Computed values

With DFT (r2SCAN), we obtain for a 3C-SiC crystal (F-43m) with 1.8×10²¹ indium atoms per cubic centimeter incorporated on 3.7% of its carbon sites (periodically repeated neutral dopants, lattice constants fixed at the undoped r2SCAN values, no SOC) (remark: not checked against measurements) a calculated mean energy of the minority-spin In p level in the gap (above the valence band edge) of 1.73 eV, a calculated bottom of the minority-spin In p level in the gap (above the valence band edge) of 0.88 eV, a calculated top of the minority-spin In p level in the gap (above the valence band edge) of 2.35 eV, a filling of the minority-spin In p level in the gap of 79 % and a share on In of the minority-spin In p level in the gap of 31 %.